Crystal, Space group, Case, Method, Remark, Result
anosovite-type Ta₃N₅, -, "B dopant on a N site, substitutional on Wyckoff letter c (multiplicity 4), tantalum coordination number 4, mean neighbour distance 2.14 Å", r2SCAN, -, "r_min(B–N), charge state q = +4 1.47 Å; displacement of B from the lattice site in charge state +4 3.20 Å"
β-Si3N4(0001) with 6.0 NH2 and 6.0 NH per nm², -, "etch step (*N)SiF3 + PF3(g) → *N(PF2) + SiF4(g) (PF3 breaking the last Si-N back bond; once the site has reacted with 2 HF), 1.50 nm² cell", RPBE//r2SCAN+rVV10, not checked against measurements; a better way to the gas may need less, E_des of the gaseous product -0.43 eV
GaAs, F-43m, "Ge on As's site at the As core of the perfect 60° dislocation, Burgers vector 1/2⟨110⟩, line along ⟨110⟩, glide plane (111), core structure: glide set, with a 5/7 ring and a single period, one defect per 16.0 Å of line", dielectric-dependent r2SCAN hybrid on r2SCAN geometries, "the same calculation in r2SCAN missed its lab check in Si; includes the potential of a charged line, which depends on the cell", "binding energy to the dislocation (positive = attractive) for a mid-gap Fermi level, charge state +1 at the core and -1 in the bulk 0.68 eV"
gaseous TeBr(NH2), -, name: amidobromotellurium, G0W0@ωB97X-D3(BJ)//ωB97X-D3(BJ), not checked against measurements, "binding energy of occupied level 8, counted from the highest, with levels of like energy grouped 19.6 eV; binding energy of occupied level 9, counted from the highest, with levels of like energy grouped 24.0 eV; binding energy of occupied level 10, counted from the highest, with levels of like energy grouped 27.4 eV"
amorphous indium gallium oxide with an atomic In:Ga ratio of 1:5, -, "O atom (bonded to 1 In and 2 Ga; 2.92 Å from the defect) at an O vacancy holding one H (charge +1; as H on metal; the missing O was bonded to 3 Ga; nearest metals Ga at 1.8 Å, Ga at 2.0 Å, Ga at 2.1 Å, Ga at 3.1 Å and Ga at 3.6 Å)", LAK on r2SCAN geometries, such values missed their lab check; a learned potential made the glass, nuclear quadrupole coupling constant C_Q of ¹⁷O 4.72 MHz
surface reaction NH₃(ads) → NH₂(ads) + H(ads) on Cp-covered Rh(211) (1.7 Cp nm⁻²), -, supercell area of 1.78 nm², rev-vdW-DF2, the search may have missed a lower arrangement of the layer, TS N···H distance (bond cleavage) 1.41 Å; modulus of the imaginary harmonic frequency of the transition structure on a rigid slab 1108 cm⁻¹; Bader charge on the adsorbate in the transition state (net) -0.07 e; zero-point energy correction to the forward activation energy -0.16 eV
"initially pristine MgO (100), with 11.4 O per nm² replaced by S", -, 1.41 nm² supercell, HSE06//r2SCAN+rVV10, "a rebuilt layer, which a real surface needn't reach; the slab may be too thin", Ev of the slab's upper half relative to E_vac -7.44 eV; E_LUMO − E_vac for the upper half of the slab -2.99 eV
ZrC, Fm3̄m, fully relaxed (111)[112̄] shear deformation, RPBE, past the first instability in r2SCAN, true shear stress at a shear strain of 38.5% 44.2 GPa; true shear stress at a shear strain of 42% 44.7 GPa; true shear stress at a shear strain of 45.5% 44.5 GPa; true shear stress at a shear strain of 49% 43.5 GPa